1. hexagonal Ga2In4Sr3As6 in P6_3mc, no. 186, gap: HSE06, wavelength: 380, period: 104, width: 31, height: 156: r2SCAN with the gap of HSE06, with independent particles film refractive index at 380 nm 4.19, k (film, λ = 380 nm) 2.27